Computed values

HSE06 gives CsScTe2 (P63/mmc) a theoretical lowest direct bandgap of 2.234 eV and a m_h* (harmonic average over directions) of 0.367 m_e.